First-principles data

- GeO2/Ge(001) interface with a nearby oxygen vacancy, 0.6 Å into the amorphous GeO2 from interface 1, total charge 0, reaction: among the atoms of Ge-Ge + HCl, a step that breaks Ge-Ge and O-H and forms Ge-Cl, Ge-O, Ge-H and Ge-O: HSE06 (remark: one path at one site in one model; a more direct path may be much lower; may include a change elsewhere in the stack; not checked against measurements) apparent activation energy relative to the separated neutral site and gas-phase HCl 1.59 eV